{"compound": "MgNi2Sn", "space_group": "Fm-3m", "method": "r2SCAN", "bulk modulus [GPa]": 129}
{"compound": "cryolite-type trisodium hexafluorochromate", "method": "r2SCAN+U", "bulk modulus [GPa]": 54}
{"compound": "Ca3AsN", "space_group": "Pnma", "method": "r2SCAN+rVV10", "bulk modulus [GPa]": 67}
{"compound": "BaBi2O4", "space_group": "C2/m", "method": "r2SCAN+rVV10", "bulk modulus [GPa]": 29}
{"compound": "V8Ru", "space_group": "I4/mmm", "method": "r2SCAN", "bulk modulus [GPa]": 213}
{"compound": "Fe6Ga2Al", "space_group": "C2/m", "method": "r2SCAN", "bulk modulus [GPa]": 144}
{"compound": "Pd3AgBi", "space_group": "Cm", "method": "r2SCAN+rVV10", "bulk modulus [GPa]": 140}
{"compound": "Cs6SiS4", "space_group": "P63mc", "method": "r2SCAN+rVV10", "bulk modulus [GPa]": 13}
{"compound": "CaGd2Te4", "space_group": "C2/m", "method": "r2SCAN+rVV10", "bulk modulus [GPa]": 31}
{"compound": "diiron silicide", "space_group": "P-3m1", "method": "r2SCAN", "bulk modulus [GPa]": 242}
{"compound": "RhGa2Si2", "space_group": "C2/m", "method": "r2SCAN", "bulk modulus [GPa]": 125}
{"compound": "NiInCr4Se8", "space_group": "F-43m", "method": "r2SCAN", "bulk modulus [GPa]": 73}